{"formula": "monoclinic HfO2", "sg": "P21/c", "case": "F on O's site next to In on Hf's site, charge 0, on the O site with 3 Hf at 2.04 to 2.14 Å", "xc": "r2SCAN", "Bader effective charge of an individual Hf atom at a distance of 4.0 Å from the defect center [e]": 2.65, "Bader effective charge of an individual O atom at a distance of 4.1 Å from the defect center [e]": -1.34, "Bader effective charge of an individual O atom at a distance of 4.6 Å from the defect center [e]": -1.35, "Bader effective charge of an individual O atom at a distance of 4.8 Å from the defect center [e]": -1.35}